Relaxed structures from a DFT study of Mn on B's site at the P core of the 30° Shockley partial in BP (F-43m)

They can include metastable forms and reference structures, such as a clean host or a free molecule. Learned potentials proposed many of the starting structures, and made any amorphous part.

The defect in the dipole's cell (B287MnP288, net moment 4 μB), relaxed in r2SCAN:
576
Lattice="17.1489 -15.7539 0.7958 16.2748 15.7539 -0.6512 0 0 12.8304" pbc="T T T"
B 10.009 5.55 -0.209
P 10.006 7.539 -0.242
B 11.878 8.189 -0.153
B 22.996 8.185 -0.204
B 13.824 2.946 -0.051
P 13.775 4.91 -0.102
P 19.336 4.908 -0.085
B 15.626 5.559 -0.083
B 21.173 5.569 -0.128
P 15.606 7.52 -0.095
P 21.156 7.521 -0.14
B 17.457 8.166 -0.093
P 17.456 10.123 -0.073
P 11.891 10.165 -0.134
B 13.766 10.806 -0.076
B 19.302 10.761 -0.096
P 19.315 12.709 -0.052
B 12.159 0.318 0.048
P 17.545 2.288 -0.015
B 19.379 2.948 -0.04
P 13.81 12.772 -0.012
B 15.682 13.426 0.011
P 10.38 -0.36 0.099
B 17.623 0.325 0.064
B 10.375 -2.343 0.218
B 21.468 -2.28 0.215
P 8.589 -3.136 0.334
P 23.419 -5.547 0.367
B 8.585 -5.042 0.356
P 25.291 -2.859 0.41
P 6.721 -5.635 0.455
B 25.289 -4.862 0.453
B 4.878 -2.454 0.5
P 4.906 -0.529 0.532
B 27.207 -2.252 0.731
B 3.176 0.296 0.781
P 32.954 -0.341 0.929
B 31.142 0.335 0.973
P 3.384 2.277 0.986
P 27.362 -0.283 1.091
B 5.293 2.909 1.087
P 5.319 4.908 1.131
B 27.599 3.023 1.229
P 27.62 4.964 1.256
B 7.203 5.555 1.271
B 9.074 8.218 1.329
P 7.789 -0.56 1.383
P 9.159 2.253 1.44
P 25.768 2.394 1.411
P 10.973 4.914 1.428
B 23.935 5.607 1.37
P 23.924 7.546 1.374
B 11.012 2.941 1.489
B 22.142 2.966 1.504
P 16.562 4.906 1.531
P 22.106 4.924 1.463
B 12.832 5.567 1.483
B 18.407 5.559 1.52
P 12.817 7.537 1.467
P 18.386 7.518 1.507
B 14.679 8.182 1.505
B 20.232 8.17 1.477
P 14.686 10.148 1.529
P 20.229 10.125 1.492
B 16.546 10.795 1.543
B 20.405 0.333 1.642
P 14.766 2.288 1.58
P 20.318 2.296 1.564
B 16.608 2.944 1.577
P 16.583 12.76 1.602
B 18.441 13.409 1.591
P 13.031 -0.34 1.7
P 18.576 -0.329 1.671
P 24.074 -0.275 1.668
B 9.448 0.3 1.66
B 14.86 0.325 1.676
P 14.966 -13.435 1.759
B 16.825 -12.775 1.756
P 16.869 -10.81 1.813
B 18.732 -10.159 1.836
B 15.036 -7.53 1.844
P 15.021 -5.57 1.829
B 16.865 -4.914 1.823
P 11.289 -2.978 1.831
P 16.823 -2.951 1.774
B 13.113 -2.304 1.778
B 18.665 -2.293 1.773
B 13.186 -10.14 1.854
P 13.191 -8.186 1.869
P 18.747 -8.189 1.856
B 20.609 -7.535 1.899
P 20.601 -5.564 1.877
B 11.32 -4.938 1.875
B 22.462 -4.9 1.935
P 22.429 -2.927 1.866
B 7.655 -2.436 1.912
B 24.281 -2.232 1.924
P 24.357 -8.207 2.038
B 9.499 -7.565 1.961
P 9.491 -5.624 1.96
B 25.76 0.535 1.987
P 26.233 -5.546 2.1
B 5.798 -4.977 2.085
P 5.802 -3.026 2.102
B 28.116 -4.918 2.255
P 28.151 -2.947 2.322
Mn 5.984 0.404 2.259
B 30.052 -2.313 2.396
P 2.254 -0.356 2.382
B 0.441 0.325 2.42
P 30.237 -0.334 2.562
B 28.46 0.338 2.637
P 28.512 2.332 2.778
P 6.312 2.498 2.82
P 8.182 4.931 2.923
B 26.7 5.616 2.88
B 8.216 2.962 2.982
B 24.839 3.114 2.977
P 24.841 5.014 2.969
B 10.036 5.59 3.002
P 10.021 7.564 2.968
B 23.002 8.181 3.004
P 11.964 2.282 3.142
P 23.057 2.333 3.112
P 13.771 4.91 3.108
P 19.341 4.908 3.122
B 15.625 5.56 3.126
B 21.18 5.568 3.079
P 15.607 7.524 3.113
P 21.159 7.523 3.068
B 11.887 8.205 3.057
B 17.46 8.174 3.115
P 17.464 10.136 3.136
P 11.895 10.177 3.077
B 13.767 10.812 3.136
B 19.315 10.785 3.116
B 23.09 0.355 3.218
P 17.551 2.289 3.191
B 13.816 2.944 3.161
B 19.386 2.947 3.166
P 19.339 12.747 3.17
P 13.806 12.778 3.202
B 15.676 13.43 3.225
P 17.727 -13.443 3.349
P 10.231 -0.37 3.346
P 15.81 -0.332 3.285
P 21.303 -0.316 3.281
B 12.067 0.318 3.292
B 17.641 0.326 3.268
B 14.072 -12.762 3.388
B 19.604 -12.787 3.383
P 14.102 -10.801 3.439
P 19.654 -10.816 3.442
B 15.952 -10.149 3.425
P 15.962 -8.186 3.444
P 17.802 -5.568 3.437
B 14.09 -4.918 3.431
P 14.05 -2.958 3.385
P 19.612 -2.948 3.403
B 10.35 -2.326 3.435
B 15.884 -2.296 3.364
B 21.457 -2.279 3.425
B 21.528 -10.166 3.513
P 10.428 -8.202 3.541
P 21.547 -8.188 3.519
B 12.267 -7.536 3.482
B 17.815 -7.532 3.452
P 12.253 -5.582 3.469
B 19.654 -4.913 3.46
B 23.419 -7.535 3.609
P 23.421 -5.547 3.573
B 8.551 -4.955 3.573
P 8.533 -2.988 3.555
P 25.303 -2.871 3.611
P 6.716 -5.623 3.665
B 25.295 -4.867 3.658
B 4.907 -2.354 3.775
B 27.232 -2.264 3.921
B 25.796 0.531 3.874
P 4.904 -0.378 4.042
B 3.139 0.333 4.035
P 27.473 -0.296 4.189
P 32.932 -0.337 4.163
B 31.115 0.334 4.206
P 3.368 2.318 4.193
B 5.257 3.036 4.328
B 27.614 3.028 4.407
P 5.299 4.978 4.363
P 25.792 2.389 4.475
P 27.625 4.966 4.454
B 7.2 5.573 4.482
B 9.074 8.225 4.54
P 10.968 4.91 4.641
B 23.935 5.608 4.603
P 23.925 7.548 4.596
P 9.14 2.258 4.664
B 11.005 2.933 4.709
B 22.138 2.967 4.721
P 16.562 4.906 4.738
P 22.105 4.925 4.679
B 12.83 5.564 4.694
B 18.407 5.559 4.726
P 12.816 7.536 4.675
P 18.386 7.518 4.714
B 14.679 8.181 4.714
B 20.23 8.169 4.683
P 14.688 10.148 4.736
P 20.226 10.122 4.701
P 24.179 -0.269 4.764
P 14.769 2.289 4.784
P 20.314 2.296 4.78
B 16.61 2.944 4.783
B 16.548 10.797 4.751
P 16.583 12.762 4.81
B 18.434 13.425 4.801
P 13.042 -0.339 4.889
P 18.567 -0.33 4.895
B 14.867 0.325 4.869
B 20.389 0.332 4.872
P 14.959 -13.434 4.973
B 16.818 -12.772 4.968
P 16.866 -10.807 5.022
B 18.728 -10.153 5.044
P 15.021 -5.57 5.037
B 16.865 -4.914 5.031
P 11.29 -2.979 5.031
P 16.822 -2.951 4.982
B 13.114 -2.304 4.979
B 18.663 -2.294 4.984
B 9.262 0.293 4.957
B 13.189 -10.138 5.058
P 13.193 -8.185 5.075
P 18.746 -8.185 5.062
B 15.037 -7.53 5.051
B 20.609 -7.53 5.108
P 9.491 -5.621 5.145
P 20.604 -5.558 5.084
B 11.321 -4.938 5.076
B 22.468 -4.894 5.141
P 22.441 -2.918 5.07
B 24.305 -2.224 5.115
B 9.498 -7.564 5.155
B 7.611 -2.419 5.233
P 24.358 -8.195 5.25
P 26.231 -5.54 5.313
B 5.791 -4.988 5.296
P 5.788 -3.044 5.339
B 28.111 -4.911 5.468
P 28.142 -2.936 5.54
B 30.036 -2.306 5.612
P 7.589 -0.523 5.642
P 2.223 -0.339 5.602
B 0.43 0.336 5.639
B 5.877 0.332 5.597
P 30.15 -0.323 5.799
B 28.308 0.361 5.875
P 6.183 2.291 5.898
P 28.466 2.338 5.99
P 8.132 4.885 6.13
B 26.706 5.604 6.083
B 8.126 2.887 6.171
B 24.902 2.96 6.175
P 24.874 4.931 6.17
B 10.009 5.556 6.209
P 10.007 7.545 6.176
B 22.996 8.185 6.209
P 11.978 2.282 6.346
P 23.082 2.313 6.313
P 13.775 4.911 6.316
P 19.337 4.908 6.33
B 15.628 5.561 6.334
B 21.174 5.569 6.286
P 15.609 7.525 6.321
P 21.156 7.522 6.274
B 11.879 8.192 6.264
B 17.462 8.175 6.323
P 17.464 10.138 6.345
P 11.892 10.167 6.282
B 13.765 10.807 6.34
B 19.314 10.789 6.323
B 23.225 0.358 6.399
P 17.546 2.288 6.399
B 13.824 2.946 6.368
B 19.379 2.948 6.374
P 13.807 12.774 6.405
P 19.334 12.753 6.377
B 15.677 13.43 6.43
P 10.327 -0.363 6.535
P 15.794 -0.333 6.494
P 21.376 -0.318 6.469
B 12.124 0.317 6.476
B 17.623 0.324 6.478
P 17.724 -13.434 6.559
B 14.05 -12.768 6.6
B 19.598 -12.765 6.592
P 14.094 -10.804 6.648
B 15.947 -10.15 6.634
P 17.803 -5.567 6.644
B 14.087 -4.92 6.638
P 14.046 -2.958 6.592
P 19.618 -2.945 6.609
B 10.363 -2.341 6.637
B 15.88 -2.297 6.572
B 21.469 -2.28 6.63
P 19.65 -10.799 6.654
B 21.518 -10.13 6.736
P 10.424 -8.202 6.744
P 15.961 -8.186 6.652
P 21.541 -8.168 6.739
B 12.265 -7.539 6.689
B 17.814 -7.532 6.661
P 12.25 -5.584 6.675
B 19.657 -4.91 6.668
B 23.417 -7.527 6.82
P 23.419 -5.541 6.784
B 8.577 -5.025 6.775
P 8.574 -3.111 6.761
P 25.291 -2.857 6.826
P 6.719 -5.633 6.869
B 25.289 -4.859 6.87
B 4.898 -2.348 6.979
B 27.207 -2.251 7.147
P 4.942 -0.35 7.147
B 3.156 0.335 7.221
P 32.933 -0.336 7.359
B 31.128 0.337 7.397
P 3.357 2.314 7.395
P 27.362 -0.282 7.507
B 5.259 2.962 7.486
P 5.303 4.934 7.545
B 27.599 3.023 7.644
P 27.62 4.964 7.669
B 7.189 5.559 7.687
B 9.07 8.216 7.746
P 25.768 2.394 7.826
P 10.966 4.904 7.844
B 23.937 5.602 7.782
P 23.927 7.539 7.783
P 9.147 2.244 7.851
B 11.006 2.932 7.906
B 22.142 2.965 7.918
P 16.562 4.905 7.946
P 22.107 4.922 7.877
B 12.828 5.563 7.9
B 18.407 5.558 7.934
P 12.814 7.534 7.883
P 18.386 7.517 7.922
B 14.677 8.181 7.921
B 20.232 8.169 7.89
P 14.686 10.148 7.944
P 20.23 10.122 7.905
P 7.669 -0.543 8.003
P 14.768 2.287 7.994
P 20.318 2.295 7.978
B 16.61 2.943 7.992
B 16.547 10.798 7.959
P 16.582 12.764 8.018
B 18.438 13.421 8.009
P 13.031 -0.342 8.111
P 18.577 -0.33 8.085
P 24.073 -0.274 8.084
B 9.383 0.291 8.11
B 14.86 0.323 8.087
B 20.406 0.332 8.056
P 14.961 -13.432 8.177
B 16.817 -12.768 8.175
P 16.865 -10.804 8.231
P 15.022 -5.571 8.243
B 16.866 -4.914 8.237
P 11.29 -2.982 8.243
P 16.824 -2.952 8.188
B 13.114 -2.307 8.191
B 18.666 -2.293 8.188
B 13.187 -10.14 8.269
B 18.725 -10.149 8.256
P 13.192 -8.187 8.283
P 18.744 -8.182 8.274
B 15.036 -7.531 8.259
B 20.605 -7.523 8.323
P 20.599 -5.556 8.298
B 11.322 -4.941 8.287
P 22.429 -2.925 8.283
B 24.281 -2.23 8.34
B 9.501 -7.57 8.37
P 9.494 -5.63 8.368
B 22.461 -4.897 8.353
B 7.646 -2.443 8.355
B 25.759 0.536 8.403
P 24.354 -8.204 8.457
P 26.231 -5.546 8.517
B 5.799 -4.992 8.495
P 5.808 -3.048 8.523
B 28.114 -4.92 8.671
P 28.149 -2.947 8.738
B 6.025 0.293 8.692
B 30.048 -2.313 8.813
P 2.249 -0.344 8.801
B 0.434 0.331 8.844
P 30.228 -0.333 8.982
B 28.454 0.339 9.056
P 6.215 2.256 9.07
P 28.51 2.333 9.195
P 8.135 4.872 9.331
B 26.701 5.614 9.293
B 8.135 2.868 9.367
B 24.839 3.114 9.392
P 24.841 5.013 9.383
B 10.008 5.55 9.414
P 10.005 7.541 9.382
B 23.005 8.166 9.413
P 23.056 2.333 9.528
P 13.771 4.907 9.522
P 19.341 4.905 9.537
B 15.625 5.559 9.541
B 21.18 5.564 9.492
P 15.607 7.523 9.527
P 21.159 7.517 9.48
B 11.876 8.19 9.472
B 17.461 8.173 9.529
P 17.466 10.136 9.55
P 11.888 10.168 9.492
B 19.319 10.785 9.527
B 23.088 0.355 9.634
P 11.967 2.277 9.553
P 17.553 2.288 9.606
B 13.817 2.942 9.574
B 19.386 2.945 9.58
B 13.762 10.807 9.55
P 19.351 12.748 9.576
P 13.801 12.774 9.616
B 15.671 13.428 9.639
P 15.814 -0.333 9.695
P 21.302 -0.316 9.697
B 12.081 0.313 9.699
B 17.644 0.325 9.68
P 17.722 -13.438 9.767
B 14.071 -12.76 9.807
B 19.597 -12.776 9.8
B 15.95 -10.147 9.844
B 14.092 -4.92 9.845
P 14.053 -2.96 9.798
P 19.611 -2.947 9.82
B 10.356 -2.336 9.847
B 15.886 -2.297 9.778
B 21.457 -2.278 9.841
P 10.253 -0.376 9.756
P 14.101 -10.8 9.856
P 19.65 -10.811 9.861
B 21.525 -10.165 9.931
P 15.961 -8.184 9.862
P 21.545 -8.188 9.941
B 12.268 -7.538 9.897
B 17.813 -7.531 9.872
P 12.256 -5.585 9.882
P 17.801 -5.567 9.854
B 19.653 -4.91 9.879
P 10.429 -8.205 9.953
B 23.416 -7.536 10.027
P 23.42 -5.547 9.991
B 8.56 -4.981 9.981
P 8.548 -3.026 9.967
P 25.302 -2.871 10.027
P 6.723 -5.646 10.07
B 25.293 -4.868 10.075
B 4.934 -2.367 10.169
B 27.23 -2.264 10.337
P 5.072 -0.387 10.27
B 25.793 0.532 10.291
B 3.24 0.312 10.388
P 27.469 -0.296 10.607
P 32.927 -0.338 10.576
B 31.111 0.335 10.624
P 3.378 2.294 10.591
B 5.275 2.928 10.679
P 5.314 4.909 10.744
B 27.613 3.029 10.824
P 25.791 2.39 10.892
P 27.624 4.967 10.87
B 7.193 5.547 10.891
B 23.935 5.606 11.019
P 23.925 7.544 11.011
B 9.069 8.214 10.954
P 9.128 2.228 11.062
B 10.997 2.922 11.113
B 22.138 2.967 11.137
P 10.961 4.897 11.051
P 22.104 4.925 11.094
B 12.825 5.558 11.106
B 18.407 5.556 11.14
P 12.813 7.529 11.089
P 18.384 7.513 11.128
B 14.676 8.177 11.127
B 20.229 8.161 11.096
P 14.686 10.144 11.149
P 20.225 10.109 11.111
P 24.177 -0.269 11.18
P 14.771 2.288 11.197
P 20.314 2.296 11.195
B 16.611 2.943 11.197
P 16.563 4.904 11.152
B 16.547 10.792 11.164
P 16.583 12.758 11.219
B 18.439 13.41 11.204
P 13.062 -0.341 11.295
P 18.566 -0.329 11.311
B 14.879 0.324 11.279
B 20.389 0.332 11.288
P 14.959 -13.434 11.391
B 16.82 -12.772 11.387
P 16.866 -10.808 11.44
B 16.864 -4.913 11.447
P 11.299 -2.984 11.444
P 16.822 -2.951 11.398
B 13.121 -2.306 11.393
B 18.662 -2.292 11.4
B 9.313 0.275 11.353
B 18.73 -10.157 11.465
B 13.188 -10.137 11.475
P 13.192 -8.184 11.492
P 18.747 -8.187 11.482
B 15.036 -7.529 11.468
B 20.61 -7.534 11.527
P 15.021 -5.57 11.454
P 20.604 -5.56 11.503
B 11.325 -4.943 11.49
P 22.44 -2.919 11.486
B 24.304 -2.224 11.531
B 9.502 -7.572 11.569
P 9.498 -5.634 11.558
B 22.467 -4.895 11.557
B 7.633 -2.475 11.626
P 24.354 -8.212 11.662
P 26.228 -5.547 11.726
B 5.798 -5.021 11.694
P 5.803 -3.097 11.72
B 28.108 -4.916 11.883
B 5.931 0.263 11.906
P 28.14 -2.939 11.955
B 30.035 -2.308 12.027
P 7.656 -0.577 11.975
P 2.27 -0.356 11.974
B 0.46 0.327 12.026
P 30.149 -0.324 12.213
B 28.308 0.361 12.291
P 6.204 2.229 12.297
P 28.466 2.338 12.406
P 8.133 4.868 12.54
B 26.705 5.605 12.501
B 8.133 2.864 12.582
B 24.901 2.962 12.592
P 24.873 4.933 12.588
P 23.082 2.314 12.729
B 23.224 0.359 12.815
P 11.98 2.282 12.756
P 15.795 -0.333 12.911
P 21.375 -0.318 12.885
P 17.738 -13.444 12.971
B 14.05 -12.768 13.016
B 19.619 -12.792 13.006
P 14.047 -2.957 13.009
P 19.617 -2.944 13.025
B 15.88 -2.296 12.988
P 14.094 -10.804 13.064
P 19.659 -10.822 13.067
B 15.947 -10.151 13.051
B 21.534 -10.179 13.135
P 15.96 -8.187 13.069
P 21.55 -8.196 13.147
B 12.264 -7.538 13.106
B 17.814 -7.533 13.078
P 12.249 -5.583 13.093
P 17.803 -5.567 13.061
B 14.087 -4.919 13.055
B 19.657 -4.911 13.083
P 10.423 -8.201 13.164
B 23.419 -7.537 13.232
